Calculations on Co2F7 (space group C2/c) with r2SCAN+U (remark: the magnetic order is undecided) yield a net magnetic moment μ of 0.0 μB/atom.

With r²SCAN, we obtain for Fe7Al (space group R-3m) a net magnetic moment μ of 2.3 μB/atom.

Calculations on Co5Pd3 (space group P4/nmm) with r²SCAN yield a net magnetic moment μ of 1.3 μB/atom.

Calculations on GaSiO2(BO3) (space group P-1) with r²SCAN yield a net magnetic moment μ of 0.0 μB/atom.

With r2SCAN+U, we obtain for CuAlO(AsO4) (space group Pnma) a net magnetic moment μ of 0.0 μB/atom.

With r2SCAN+rVV10, we obtain for Cu3PdSbSe5 (space group P1) a net magnetic moment μ of 0.0 μB/atom.

Calculations on Ca4SnBi4 (space group Cmce) with r²SCAN yield a net magnetic moment μ of 0.0 μB/atom.

Calculations on Al4Ge3 (space group Fd-3m) with r²SCAN yield a net magnetic moment μ of 0.0 μB/atom.

Calculations on CsClO4 (space group P4/ncc) with r²SCAN yield a net magnetic moment μ of 0.0 μB/atom.

With r²SCAN, we obtain for Ba2Zn3Se5 (space group Pca2_1) a net magnetic moment μ of 0.0 μB/atom.

With r²SCAN, we obtain for CuPt2ScO6 (space group Cmmm) (remark: the magnetic order is undecided) a net magnetic moment μ of 0.0 μB/atom.

Calculations on Ga2TaO3 (space group P1) with r²SCAN yield a net magnetic moment μ of 0.0 μB/atom.

Calculations on PdHfO4 (space group P2_1/c) with r²SCAN yield a net magnetic moment μ of 0.0 μB/atom.

With r²SCAN, we obtain for SrZnTe2 (space group Pmn2_1) a net magnetic moment μ of 0.0 μB/atom.

Calculations on Mn3Pd4In (space group Pmma) with r²SCAN yield a net magnetic moment μ of 0.0 μB/atom.

With r2SCAN+rVV10, we obtain for ScNbF7 (space group Fmmm) a net magnetic moment μ of 0.0 μB/atom.